According to DFT-PBEsol, the (110) facet of tetragonal GeO2 (film 15.9 angstroms in thickness) has an ionization potential of 7.76 eV.
At the DFT-PBEsol level, the (0001) facet of A-Gd2O3 (film 17.5 angstroms in thickness) shows an ionization potential of 5.85 eV.